Simulation summary

[DFT (PBEsol)] Pd4Ba2PNSb2 (P4mm): volume = 21.6 Å³/atom
[DFT (PBE)] MoTa(100) slab (Cmmm), 9.6 Å thick film (remark: doubtful: it includes the strain energy of another functional's geometry): surface energy = 3.24 J/m2
[MS2] ScNbSi2 (Pmn21), (100) surface, 7.4 Å film: calculated band gap = 0.00 eV
[DFT (PBEsol)] GeSc2SeTe3(010) slab (Imm2), 5.9 Å thick film: electron affinity = 4.13 eV